Calculated properties

[PBEsol on HSE06 geometries] ferroelectric orthorhombic HfO₂, defect pair of a Si-for-Hf substitution and an O vacancy defect, charge +1, spin 1/2, on the O site with 4 Hf at a mean 2.18 Å, about C1 symmetry, nucleus: Hf with 6 O at 2.05 to 2.24 Å, 3.37 Å from the atom with the most spin (remark: hardly checked against measurements for such a metal; the electron may be partly the host's own; the orbital term is left out, and may be large; the isotropic part lacks core polarization): isotropic ¹⁷⁷Hf hyperfine coupling a = 27.1 MHz, axial ¹⁷⁷Hf hyperfine coupling b (A∥ = a + 2b) = 7.52 MHz